Relaxed structures from a DFT study of a Si vacancy near the interface of SiO2 on Si(111)

They can include metastable forms and reference structures, such as a clean host or a free molecule. Learned potentials proposed many of the starting structures, and made any amorphous part.

A periodic cell (H6O85Si181, charge +1, net moment 1 μB), relaxed in HSE06:
272
Lattice="11.5491 0 0 0 13.3358 0 -0.2515 0.7446 30.4363" pbc="T T T"
Si 9.526 3.609 0.583
Si 7.566 0.198 0.653
Si 11.421 0.278 0.705
Si 0.012 6.888 0.716
Si 3.736 6.919 0.709
Si 9.57 10.245 0.679
Si 1.827 10.27 0.745
Si 5.579 10.318 0.711
Si 3.755 0.389 0.792
Si 1.941 3.45 0.754
Si 5.653 3.587 0.839
Si 7.606 6.839 0.826
Si 7.624 2.454 1.414
Si 7.568 9.154 1.356
Si 11.442 2.5 1.459
Si 1.877 5.717 1.484
Si 9.592 5.798 1.489
Si 3.722 9.132 1.531
Si 11.469 9.12 1.503
Si 1.825 12.516 1.451
Si 5.639 12.512 1.519
Si 9.51 12.468 1.463
Si 5.642 5.813 1.566
Si 3.797 2.494 1.772
Si 7.612 2.468 3.802
Si 11.438 2.493 3.836
Si 9.553 5.803 3.846
Si 7.582 9.155 3.765
Si 1.814 12.497 3.824
Si 9.51 12.482 3.825
Si 1.838 5.774 3.854
Si 5.653 5.821 3.904
Si 3.732 9.135 3.885
Si 11.441 9.132 3.856
Si 5.652 12.494 3.872
Si 3.757 2.486 4.061
Si 9.52 1.367 4.626
Si 7.606 4.697 4.604
Si 1.803 8.003 4.649
Si 9.495 8.037 4.612
Si 5.677 8.051 4.646
Si 3.722 11.374 4.64
Si 7.586 11.367 4.613
Si 11.436 11.372 4.609
Si 1.789 1.361 4.673
Si 5.708 1.363 4.688
Si 3.745 4.723 4.732
Si 11.453 4.697 4.66
Si 1.79 1.362 7.028
Si 5.686 1.365 7.032
Si 9.51 1.376 6.992
Si 7.596 4.71 6.968
Si 11.437 4.706 7.013
Si 1.789 8.012 7.016
Si 5.668 8.046 7.006
Si 9.492 8.04 6.988
Si 3.725 11.374 6.999
Si 7.59 11.377 6.983
Si 11.427 11.377 6.97
Si 3.738 4.718 7.063
Si 11.412 0.249 7.8
Si 3.734 0.262 7.792
Si 7.6 0.258 7.808
Si 1.802 3.593 7.799
Si 5.683 3.599 7.776
Si 9.504 3.602 7.777
Si 3.735 6.942 7.809
Si 7.581 6.921 7.802
Si 11.393 6.919 7.824
Si 1.788 10.25 7.754
Si 5.662 10.271 7.771
Si 9.509 10.266 7.775
Si 1.798 3.601 10.145
Si 5.684 3.606 10.121
Si 9.495 3.613 10.135
Si 1.778 10.249 10.104
Si 5.663 10.272 10.124
Si 9.51 10.28 10.142
Si 3.73 0.268 10.156
Si 7.587 0.278 10.17
Si 11.406 0.257 10.158
Si 3.725 6.934 10.16
Si 7.568 6.924 10.177
Si 11.366 6.91 10.208
Si 3.75 2.521 10.891
Si 11.408 2.494 10.907
Si 1.784 5.825 10.922
Si 3.717 9.173 10.874
Si 7.591 9.168 10.92
Si 1.79 12.463 10.892
Si 5.663 12.484 10.925
Si 7.595 2.514 10.957
Si 5.641 5.802 10.953
Si 11.41 9.146 10.952
Si 9.482 12.492 10.978
Si 9.431 5.782 11.06
Si 3.77 2.552 13.232
Si 3.705 9.182 13.209
Si 1.785 12.454 13.235
Si 7.59 2.533 13.327
Si 11.418 2.499 13.25
Si 1.749 5.837 13.271
Si 5.602 5.779 13.32
Si 11.408 9.147 13.321
Si 7.601 9.185 13.28
Si 5.66 12.469 13.279
Si 9.46 12.516 13.349
Si 9.348 5.733 13.487
Si 1.843 1.383 13.84
Si 5.641 8.058 13.89
Si 5.673 1.374 13.978
Si 3.723 11.377 14.037
Si 9.518 1.422 14.139
Si 11.397 4.704 14.078
Si 9.469 8.008 14.108
Si 1.823 8.054 14.052
Si 11.383 11.389 14.081
Si 3.64 4.757 14.151
Si 7.553 11.372 14.185
Si 7.34 4.634 14.455
Si 1.951 1.382 16.117
Si 5.611 8.122 16.192
Si 5.796 1.51 16.291
Si 0.073 4.748 16.405
Si 1.9 8.11 16.403
Si 3.756 11.435 16.384
Si 11.388 11.408 16.434
Si 9.62 1.447 16.52
Si 9.591 8.002 16.47
Si 3.821 4.8 16.561
Si 7.555 11.386 16.6
Si 6.009 3.869 16.707
Si 3.866 13.704 17.029
Si 1.795 10.348 17.123
Si 0.096 13.672 17.078
Si 1.912 3.464 17.182
Si 0.026 6.96 17.207
Si 7.484 7.21 17.168
Si 7.632 13.702 17.198
Si 3.854 7.09 17.313
Si 5.577 10.23 17.281
Si 9.496 10.223 17.319
Si 9.804 3.67 17.366
O 6.522 4.154 18.262
H 3.809 13.738 18.507
O 7.065 6.639 18.62
O 0.555 0.496 18.654
O 7.437 0.556 18.82
O 1.629 2.996 18.751
O 1.675 10.356 18.75
O 4.189 7.46 18.905
O 5.3 9.859 18.876
O 9.546 9.941 18.944
O 9.986 3.833 18.996
Si 6.733 5.247 19.453
Si 0.299 6.851 19.529
Si 1.241 1.645 19.569
H 1.403 5.905 19.804
Si 4.594 8.745 19.853
O 10.439 6.242 20.113
O 0.688 8.319 20.134
O 8.043 11.702 20.08
Si 1.679 9.609 20.174
Si 8.062 13.309 20.18
O 2.557 1.048 20.281
Si 9.67 4.816 20.26
O 8.067 4.97 20.286
O 9.56 0.521 20.369
Si 8.943 10.399 20.378
O 5.479 5.291 20.49
O 3.211 9.237 20.513
O 0.168 1.942 20.732
O 5.598 8.472 21.106
O 8.031 9.26 21.055
O 1.189 10.676 21.263
O 10.124 10.724 21.396
O 7.224 13.784 21.435
Si 10.684 0.921 21.451
O 4.786 1.329 21.545
Si 3.192 1.409 21.716
O 10.08 4.186 21.658
O -0.113 12.915 21.918
Si -0.072 11.308 22.03
O 2.753 2.908 22.142
Si 5.286 5.441 22.125
Si 6.762 9.131 22.054
Si 6.033 0.815 22.42
O 1.467 6.706 22.509
O 6.696 6.064 22.584
O 4.009 6.344 22.61
O 6.33 10.57 22.635
O 10.102 1.778 22.697
O 5.232 4.029 22.904
H 0.682 7.095 22.897
O 2.663 13.731 22.864
Si 10.485 3.34 22.959
O 0.488 3.502 23.247
O 5.567 12.899 23.283
O 6.579 1.914 23.447
O 7.159 8.34 23.421
Si 2.046 3.366 23.533
Si 2.649 6.283 23.538
O 0.013 10.854 23.558
Si 6.047 11.512 23.913
Si 7.062 6.819 23.957
Si 6 3.255 24.099
O 2.589 4.766 24.061
O 9.768 3.933 24.257
Si 2.282 0.667 24.425
O 8.455 6.259 24.588
O 2.346 2.258 24.663
O 7.246 4.02 24.745
O 0.767 13.558 24.693
O 4.827 10.999 24.826
O 2.408 7.131 24.916
O 2.306 10.868 24.95
O 7.334 11.724 24.88
H 9.874 13.069 24.901
O 5.834 6.55 25.001
Si 0.73 10.562 24.966
Si 8.653 4.713 25.091
O 4.97 2.955 25.303
O 0.609 8.99 25.25
O 3.333 13.219 25.365
Si 3.556 11.632 25.6
Si 11.123 13.03 25.656
Si 1.508 7.9 26.032
O 0.019 11.513 26.06
Si 7.547 11.956 26.474
Si 5.764 6.253 26.603
O 9.021 4.631 26.658
Si 5.076 3.268 26.889
O 0.382 7.117 26.929
O 8.95 11.281 26.911
O 7.539 13.52 26.855
O 5.827 4.698 27.024
O 10.982 13.942 26.967
O 7.058 7.032 27.123
O 2.51 8.554 27.124
O 4.395 6.79 27.232
O 3.764 11.419 27.19
O 6.369 11.249 27.292
O 5.9 2.098 27.615
O 3.64 3.331 27.602
O 10.905 3.137 27.794
O 10.653 9.354 27.778
O 1.564 1.8 27.925
O 8.46 2.393 27.867
Si 9.394 3.69 27.924
Si 7.271 1.335 27.955
Si -0.031 1.659 28.05
O 9.493 7.032 28.044
Si 10.934 7.766 28.044
Si 3.779 8.059 27.996
O 4.902 9.208 28.03
Si 5.02 10.813 28.019
Si 9.333 10.247 28.092
O 8.095 9.214 28.245
Si 7.998 7.605 28.27
Si 2.69 2.65 28.706
O 9.221 4.419 29.362
O 7.215 0.742 29.453
O 11.097 1.09 29.5
O 0.003 7.593 29.521
O 3.376 7.664 29.5
O 9.487 11.064 29.473
O 5.053 11.321 29.54
O 3.5 1.586 29.634
O 1.986 3.823 29.596
O 7.313 7.198 29.66
H 1.586 10.974 29.69
H 5.242 4.334 29.795

A periodic cell (H6O85Si181, net moment 2 μB), relaxed in HSE06:
272
Lattice="11.5491 0 0 0 13.3358 0 -0.2515 0.7446 30.4363" pbc="T T T"
Si 9.528 3.609 0.58
Si 7.568 0.198 0.654
Si 11.423 0.278 0.706
Si 0.014 6.888 0.715
Si 3.738 6.92 0.708
Si 9.572 10.245 0.68
Si 1.828 10.27 0.748
Si 5.581 10.318 0.712
Si 3.756 0.389 0.797
Si 1.942 3.449 0.757
Si 5.654 3.587 0.84
Si 7.609 6.839 0.827
Si 7.626 2.454 1.416
Si 7.569 9.153 1.359
Si 11.443 2.5 1.461
Si 1.879 5.717 1.486
Si 9.595 5.798 1.49
Si 3.724 9.132 1.534
Si 11.47 9.119 1.506
Si 1.826 12.516 1.456
Si 5.641 12.512 1.523
Si 9.511 12.468 1.466
Si 5.644 5.814 1.568
Si 3.798 2.494 1.776
Si 7.614 2.468 3.804
Si 11.439 2.493 3.839
Si 9.555 5.802 3.848
Si 7.583 9.154 3.769
Si 1.815 12.496 3.828
Si 9.511 12.482 3.829
Si 1.84 5.774 3.857
Si 5.655 5.821 3.906
Si 3.733 9.134 3.888
Si 11.442 9.131 3.86
Si 5.654 12.494 3.876
Si 3.759 2.486 4.065
Si 9.521 1.367 4.632
Si 7.607 4.697 4.608
Si 9.496 8.036 4.617
Si 3.723 11.373 4.645
Si 7.587 11.365 4.617
Si 11.437 11.371 4.614
Si 1.79 1.361 4.679
Si 5.71 1.363 4.694
Si 3.747 4.723 4.738
Si 11.455 4.697 4.665
Si 1.804 8.002 4.657
Si 5.678 8.05 4.652
Si 1.791 1.362 7.033
Si 5.688 1.365 7.038
Si 9.51 1.376 6.999
Si 7.598 4.71 6.973
Si 11.437 4.706 7.019
Si 1.79 8.01 7.025
Si 5.67 8.044 7.013
Si 9.493 8.038 6.994
Si 3.726 11.373 7.004
Si 7.59 11.375 6.987
Si 11.427 11.376 6.975
Si 3.74 4.718 7.069
Si 11.413 0.248 7.806
Si 3.735 0.261 7.797
Si 7.601 0.255 7.813
Si 1.803 3.592 7.806
Si 5.684 3.6 7.785
Si 9.504 3.603 7.786
Si 3.738 6.94 7.821
Si 7.582 6.919 7.812
Si 11.393 6.917 7.834
Si 1.788 10.249 7.76
Si 5.662 10.27 7.777
Si 9.509 10.264 7.781
Si 5.688 3.607 10.131
Si 9.493 3.614 10.144
Si 1.777 10.247 10.11
Si 5.663 10.27 10.13
Si 9.508 10.277 10.147
Si 3.732 0.267 10.161
Si 7.587 0.275 10.174
Si 11.406 0.256 10.165
Si 1.799 3.601 10.151
Si 3.729 6.932 10.174
Si 7.57 6.922 10.188
Si 11.363 6.907 10.219
Si 3.753 2.52 10.896
Si 11.407 2.495 10.911
Si 1.784 5.825 10.931
Si 3.716 9.173 10.884
Si 7.589 9.167 10.931
Si 1.791 12.463 10.897
Si 5.663 12.481 10.931
Si 7.596 2.508 10.964
Si 5.646 5.801 10.976
Si 11.409 9.145 10.96
Si 9.483 12.488 10.984
Si 9.428 5.78 11.082
Si 3.775 2.552 13.237
Si 3.706 9.18 13.217
Si 1.786 12.454 13.241
Si 7.589 2.541 13.332
Si 11.415 2.502 13.254
Si 1.75 5.836 13.279
Si 5.615 5.784 13.347
Si 11.399 9.143 13.328
Si 7.595 9.175 13.289
Si 5.66 12.465 13.285
Si 9.46 12.511 13.355
Si 9.342 5.735 13.515
Si 1.842 1.387 13.836
Si 5.633 8.062 13.925
Si 5.678 1.37 13.979
Si 3.722 11.376 14.045
Si 9.515 1.417 14.135
Si 11.396 4.706 14.086
Si 9.465 8.012 14.136
Si 1.82 8.055 14.054
Si 11.384 11.385 14.083
Si 3.645 4.758 14.152
Si 7.552 11.366 14.19
Si 7.342 4.623 14.498
Si 1.949 1.405 16.113
Si 5.657 8.155 16.223
Si 5.797 1.514 16.294
Si 0.065 4.758 16.415
Si 1.896 8.101 16.404
Si 11.39 11.406 16.438
Si 3.752 11.454 16.394
Si 9.632 1.434 16.518
Si 9.515 8.008 16.496
Si 3.842 4.809 16.556
Si 7.552 11.384 16.607
Si 6.035 3.869 16.69
Si 3.857 13.72 17.016
Si 7.456 6.96 17.05
Si 1.795 10.343 17.112
Si 0.106 13.666 17.062
Si 1.917 3.489 17.173
Si -0.016 6.984 17.175
Si 7.634 13.696 17.183
Si 9.787 3.656 17.347
Si 3.874 7.109 17.285
Si 5.558 10.239 17.276
Si 9.499 10.217 17.309
O 6.528 4.128 18.257
H 3.798 13.759 18.494
O 0.563 0.498 18.644
O 7.03 6.638 18.625
O 1.643 3.001 18.743
O 1.681 10.345 18.743
O 7.444 0.553 18.811
O 4.173 7.469 18.893
O 5.28 9.883 18.881
O 9.562 9.981 18.948
O 9.98 3.818 18.984
Si 6.731 5.249 19.43
Si 0.282 6.848 19.488
Si 1.247 1.651 19.552
H 1.388 5.901 19.76
Si 4.588 8.748 19.837
O 10.434 6.231 20.098
O 0.682 8.305 20.123
O 8.023 11.708 20.11
Si 9.659 4.808 20.238
Si 1.676 9.592 20.161
Si 8.062 13.314 20.172
O 2.559 1.053 20.28
O 8.057 4.954 20.284
O 9.567 0.51 20.362
Si 8.939 10.406 20.375
O 5.475 5.267 20.485
O 3.205 9.226 20.521
O 0.175 1.943 20.722
O 5.591 8.471 21.099
O 8.034 9.26 21.05
O 1.178 10.658 21.253
Si 10.695 0.918 21.434
O 10.108 10.732 21.415
O 7.234 13.82 21.427
O 4.786 1.339 21.55
O 10.078 4.183 21.643
Si 3.191 1.416 21.71
O -0.099 12.913 21.907
Si 6.76 9.123 22.036
Si -0.073 11.305 22.018
O 2.749 2.913 22.144
Si 5.288 5.427 22.109
Si 6.039 0.823 22.412
O 1.477 6.699 22.498
O 6.697 6.044 22.583
O 4.017 6.334 22.612
O 6.331 10.557 22.638
O 10.113 1.771 22.686
Si 10.482 3.338 22.939
O 5.227 4.022 22.909
H 0.681 7.08 22.868
O 2.667 13.737 22.863
O 0.481 3.512 23.249
O 5.578 12.894 23.264
O 7.158 8.329 23.408
O 6.574 1.906 23.463
Si 2.04 3.372 23.531
Si 2.654 6.281 23.53
O 0.022 10.864 23.554
Si 7.061 6.812 23.946
Si 6.052 11.51 23.903
Si 5.994 3.252 24.102
O 2.585 4.768 24.067
O 9.756 3.919 24.242
Si 2.283 0.673 24.42
O 8.453 6.252 24.585
O 2.338 2.263 24.664
O 0.77 13.559 24.693
O 7.238 4.015 24.758
O 4.832 11.01 24.827
O 2.412 7.134 24.91
O 7.336 11.725 24.878
H 9.874 13.072 24.902
O 5.837 6.55 25
Si 0.734 10.567 24.959
O 2.312 10.872 24.955
Si 8.652 4.705 25.082
O 0.613 8.995 25.248
O 4.964 2.956 25.309
O 3.334 13.228 25.365
Si 3.561 11.641 25.597
Si 11.126 13.03 25.653
Si 1.512 7.902 26.024
O 0.021 11.513 26.057
Si 7.547 11.957 26.47
O 9.029 4.626 26.65
Si 5.767 6.253 26.599
Si 5.076 3.27 26.892
O 0.385 7.121 26.925
O 8.951 11.283 26.912
O 7.539 13.521 26.855
O 5.826 4.701 27.029
O 10.986 13.94 26.967
O 7.061 7.031 27.124
O 2.512 8.554 27.121
O 4.399 6.793 27.23
O 3.769 11.429 27.189
O 6.373 11.25 27.293
O 5.902 2.1 27.619
O 3.642 3.333 27.609
O 10.908 3.135 27.795
O 10.655 9.357 27.778
O 1.566 1.798 27.929
O 8.463 2.392 27.867
Si 9.397 3.69 27.919
Si 7.273 1.336 27.955
O 9.498 7.034 28.041
Si 10.938 7.768 28.041
Si 3.781 8.061 27.993
O 4.902 9.212 28.027
Si 5.021 10.817 28.018
Si -0.029 1.657 28.051
Si 9.335 10.249 28.091
O 8.097 9.214 28.242
Si 8.002 7.605 28.269
Si 2.691 2.649 28.71
O 9.223 4.42 29.357
O 7.218 0.741 29.453
O 11.099 1.088 29.5
O 0.006 7.594 29.519
O 3.379 7.666 29.498
O 9.487 11.064 29.473
O 5.055 11.322 29.54
O 3.501 1.585 29.637
O 1.985 3.821 29.599
O 7.319 7.199 29.659
H 1.587 10.975 29.693
H 5.242 4.332 29.797

A periodic cell (H6O85Si181, charge -1, net moment 1 μB), relaxed in HSE06:
272
Lattice="11.5491 0 0 0 13.3358 0 -0.2515 0.7446 30.4363" pbc="T T T"
Si 9.527 3.611 0.57
Si 7.588 0.196 0.666
Si 11.426 0.275 0.706
Si 0.015 6.892 0.716
Si 3.737 6.925 0.718
Si 9.569 10.247 0.682
Si 1.83 10.272 0.745
Si 5.581 10.321 0.703
Si 3.76 0.386 0.801
Si 1.942 3.448 0.754
Si 5.657 3.589 0.839
Si 7.609 6.845 0.84
Si 7.63 2.456 1.414
Si 7.568 9.158 1.361
Si 11.442 2.5 1.454
Si 1.879 5.717 1.484
Si 9.597 5.798 1.487
Si 3.726 9.138 1.535
Si 11.471 9.123 1.501
Si 1.83 12.515 1.459
Si 5.65 12.512 1.518
Si 9.522 12.464 1.482
Si 5.643 5.815 1.573
Si 3.8 2.495 1.773
Si 7.62 2.467 3.802
Si 11.444 2.491 3.832
Si 9.561 5.8 3.844
Si 7.586 9.152 3.765
Si 1.82 12.494 3.83
Si 9.52 12.477 3.839
Si 1.844 5.774 3.852
Si 5.658 5.821 3.909
Si 3.739 9.138 3.885
Si 11.446 9.134 3.853
Si 5.66 12.491 3.871
Si 3.763 2.485 4.061
Si 9.528 1.365 4.629
Si 7.613 4.697 4.605
Si 1.809 8.006 4.642
Si 9.502 8.036 4.609
Si 3.73 11.374 4.648
Si 7.591 11.359 4.614
Si 11.445 11.368 4.622
Si 1.795 1.36 4.677
Si 5.715 1.361 4.687
Si 3.75 4.722 4.734
Si 11.462 4.695 4.659
Si 5.682 8.051 4.65
Si 1.799 1.36 7.032
Si 5.695 1.36 7.029
Si 9.52 1.371 6.993
Si 7.607 4.708 6.967
Si 11.45 4.704 7.008
Si 1.797 8.015 7.004
Si 5.676 8.046 7.01
Si 9.502 8.037 6.983
Si 3.733 11.371 7.007
Si 7.596 11.362 6.977
Si 11.436 11.371 6.982
Si 3.746 4.718 7.062
Si 7.609 0.24 7.791
Si 11.422 0.246 7.808
Si 3.744 0.26 7.799
Si 1.813 3.59 7.803
Si 5.691 3.597 7.771
Si 9.519 3.6 7.77
Si 3.737 6.945 7.803
Si 7.591 6.92 7.799
Si 11.409 6.919 7.814
Si 1.798 10.245 7.768
Si 5.668 10.269 7.785
Si 9.516 10.258 7.782
Si 7.596 0.251 10.143
Si 1.814 3.598 10.148
Si 5.697 3.604 10.112
Si 9.513 3.609 10.121
Si 3.729 6.937 10.148
Si 1.786 10.24 10.122
Si 5.669 10.271 10.14
Si 9.514 10.269 10.148
Si 3.743 0.266 10.164
Si 11.418 0.253 10.166
Si 7.582 6.921 10.17
Si 11.383 6.908 10.192
Si 3.768 2.519 10.895
Si 7.614 2.48 10.897
Si 11.422 2.493 10.909
Si 1.796 5.824 10.923
Si 5.644 5.81 10.929
Si 3.727 9.167 10.896
Si 7.593 9.159 10.933
Si 1.802 12.458 10.901
Si 5.672 12.485 10.946
Si 9.457 5.783 11.039
Si 11.412 9.136 10.964
Si 9.492 12.482 10.978
Si 7.618 2.497 13.235
Si 3.804 2.555 13.237
Si 3.73 9.167 13.236
Si 1.8 12.449 13.247
Si 11.437 2.5 13.254
Si 1.777 5.825 13.274
Si 5.64 5.773 13.281
Si 11.392 9.123 13.337
Si 7.597 9.159 13.293
Si 5.672 12.486 13.31
Si 9.364 5.723 13.446
Si 9.47 12.502 13.351
Si 1.868 1.387 13.831
Si 5.65 8.029 13.95
Si 5.712 1.399 14.008
Si 1.825 8.048 14.04
Si 9.531 1.413 14.119
Si 11.412 4.711 14.08
Si 3.687 4.765 14.145
Si 9.454 7.978 14.144
Si 3.739 11.373 14.057
Si 11.392 11.372 14.075
Si 7.56 11.356 14.186
Si 7.395 4.57 14.313
Si 1.986 1.397 16.108
Si 5.884 1.738 16.312
Si 5.693 8.096 16.261
Si 0.077 4.761 16.421
Si 1.874 8.123 16.385
Si 11.352 11.384 16.43
Si 3.781 11.49 16.41
Si 9.634 1.464 16.509
Si 3.938 4.835 16.546
Si 9.367 7.872 16.513
Si 7.551 11.394 16.599
Si 6.328 4.268 16.739
Si 3.963 0.463 16.982
Si 0.11 13.667 17.038
Si -0.055 7.01 17.14
Si 1.791 10.367 17.084
Si 7.62 13.729 17.146
Si 1.971 3.499 17.154
Si 7.304 6.62 17.159
Si 9.723 3.719 17.321
Si 3.839 7.128 17.275
Si 9.452 10.133 17.288
Si 5.573 10.214 17.258
O 6.448 4.079 18.436
H 3.854 0.486 18.461
O 0.582 0.49 18.621
O 1.661 2.999 18.723
O 1.625 10.291 18.717
O 7.425 0.543 18.782
O 6.955 6.628 18.805
O 4.119 7.491 18.897
O 5.285 9.882 18.875
O 9.544 9.944 18.94
O 9.893 3.873 18.965
Si 1.254 1.651 19.526
Si 0.218 6.841 19.452
Si 6.675 5.214 19.579
H 1.26 5.832 19.762
Si 4.58 8.759 19.828
O 10.335 6.291 20.045
Si 1.668 9.588 20.149
O 8.003 11.693 20.082
Si 8.046 13.301 20.133
Si 9.615 4.842 20.243
O 0.752 8.227 20.203
O 2.557 1.063 20.282
O 9.558 13.819 20.315
O 8.018 4.927 20.433
Si 8.919 10.395 20.357
O 3.204 9.267 20.524
O 5.397 5.234 20.607
O 0.163 1.937 20.684
O 5.564 8.488 21.11
O 8.017 9.26 21.058
O 1.145 10.658 21.227
Si 10.67 0.922 21.39
O 10.084 10.741 21.399
O 7.225 13.809 21.396
O 4.784 1.375 21.557
O 10.194 4.227 21.6
Si 3.187 1.442 21.707
H 1.397 7.268 21.871
O -0.125 12.925 21.9
Si 6.739 9.138 22.037
Si -0.097 11.315 22
O 2.731 2.936 22.146
Si 5.227 5.437 22.211
Si 6.052 0.853 22.391
O 10.044 1.793 22.61
O 6.652 6.048 22.643
O 1.333 6.663 22.613
O 6.325 10.587 22.627
O 3.97 6.374 22.684
Si 10.468 3.342 22.9
O 2.674 13.756 22.862
O 5.147 4.055 23.048
O 0.453 3.385 23.306
O 5.598 12.942 23.279
O 6.612 1.959 23.41
O 7.125 8.354 23.42
Si 2.02 3.366 23.542
O 0.018 10.88 23.538
Si 2.582 6.299 23.56
Si 6.053 11.539 23.891
Si 7.036 6.844 23.978
Si 6.003 3.242 24.144
O 2.486 4.786 24.086
O 9.711 3.951 24.175
Si 2.3 0.692 24.42
O 8.427 6.283 24.614
O 2.397 2.277 24.674
O 0.779 13.603 24.694
O 7.229 4.029 24.805
O 4.832 11.031 24.81
O 2.409 7.152 24.946
Si 0.726 10.584 24.945
O 2.307 10.884 24.935
O 7.335 11.738 24.875
H 9.88 13.107 24.878
O 5.813 6.591 25.035
Si 8.65 4.728 25.071
O 0.596 9.027 25.276
O 5.027 2.844 25.367
O 3.334 13.232 25.369
Si 3.556 11.645 25.585
Si 11.129 13.061 25.635
Si 1.488 7.92 26.032
O 0.019 11.543 26.038
Si 7.536 11.968 26.466
O 9.073 4.632 26.631
Si 5.744 6.254 26.622
Si 5.087 3.246 26.929
O 0.364 7.132 26.93
O 8.94 11.3 26.915
O 7.51 13.533 26.855
O 5.799 4.696 27.032
O 10.97 13.956 26.959
O 2.488 8.564 27.141
O 7.047 7.012 27.155
O 3.761 11.422 27.177
O 4.378 6.786 27.264
O 6.364 11.25 27.283
O 3.636 3.312 27.61
O 5.913 2.121 27.727
O 8.48 2.395 27.833
O 10.924 3.14 27.815
O 10.639 9.369 27.786
O 1.564 1.778 27.937
Si 9.411 3.696 27.906
Si 7.293 1.34 27.973
Si 10.925 7.78 28.046
Si 3.76 8.067 28.003
O 4.892 9.211 28.024
Si 5.013 10.815 28.009
Si -0.033 1.652 28.055
O 9.486 7.044 28.06
Si 9.317 10.259 28.091
O 8.08 9.221 28.233
Si 7.989 7.612 28.281
Si 2.686 2.634 28.713
O 9.214 4.419 29.346
O 7.291 0.728 29.464
O 11.091 1.073 29.5
O 0.004 7.605 29.52
O 3.365 7.684 29.511
O 9.467 11.073 29.474
O 5.051 11.324 29.531
O 3.498 1.573 29.64
O 1.983 3.812 29.597
O 7.31 7.215 29.674
H 1.593 10.98 29.689
H 5.244 4.34 29.796
